Compound, Symmetry, Case, Functional, Remark, a_iso(¹¹B) [MHz], ¹¹B anisotropic hyperfine constant b (A∥ = a + 2b) [MHz]
h-boron nitride, #194, "antisite B on the N sublattice complexed with antisite B on the N sublattice, at the measured lattice, charge +1, spin 1/2, about Cs symmetry, nucleus: B with 1 N at 1.33 Å and 2 B at 1.56 to 1.57 Å, 1.56 Å from the atom with the most spin", HSE, in a test radical the isotropic part was over 25% off the all-electron value, -8.56, 6.13